DFT results

Compound; Space group; Theory; Mean density of states in a window of roughly ±0.4 eV centred on E_F [states/eV per atom]
MgSnS2; #47; rSCAN; 0.052